First-principles data

According to r²SCAN+rVV10, the (1 2 1) surface plane of Ag2CuPTe4 in I-4 has a surface energy of 0.4 J/m². According to r²SCAN+rVV10, the (0 1 0) surface plane of Hg3Cd8MoTe12 in P1 (remark: perhaps lowered by a distortion) has a surface energy of 0.4 J/m². According to r2SCAN meta-GGA, the (210) surface of Ni2SiO4 in Fd-3m (remark: may be polar) has a surface energy of 1.8 J/m². At the r2SCAN meta-GGA level, the (210) surface of TiPdGe in Pnma shows a surface energy of 1.6 J/m². According to r2SCAN meta-GGA, the (1 0 1) surface plane of TiNiSi-type ScRuSi has a surface energy of 1.5 J/m². At the r²SCAN+rVV10 level, the (1 1 0) surface plane of Cs2NaSbCl6 double perovskite shows a surface energy of 0.3 J/m². At the DFT (PBEsol) level, the (1 0 0) surface plane of Ti5Te in C2/m shows a surface energy of 1.5 J/m². According to r2SCAN meta-GGA, the (20-21) surface plane of Y8Sc18AlN27 in P3m1 has a surface energy of 1.4 J/m². At the r2SCAN meta-GGA level, the (3 1 1) surface plane of FeCo6 in C2/m shows a surface energy of 2.5 J/m². At the r²SCAN+rVV10 level, the (1 3 1) surface plane of Hf3Se in Cmcm shows a surface energy of 1.8 J/m². At the r2SCAN meta-GGA level, the (311) surface of TiSiO4 in Cmmm shows a surface energy of 1.0 J/m². At the r²SCAN+rVV10 level, the (2 0 1) surface plane of GdSb2 in Cmce shows a surface energy of 0.8 J/m². According to r²SCAN+rVV10, the (0 1 0) surface plane of Mg3Te2Se in Cc has a surface energy of 0.5 J/m². At the r2SCAN meta-GGA level, the (11-21) surface plane of SrPt3Cu2 in P6/mmm shows a surface energy of 1.5 J/m². According to r2SCAN meta-GGA, the (1 0 0) surface plane of V3Co in Pm-3n (spin-restricted) has a surface energy of 3.2 J/m². According to r2SCAN meta-GGA, the (1 0 -1) surface plane of In8Ru(PF6)7F6 in P-1 has a surface energy of 0.1 J/m².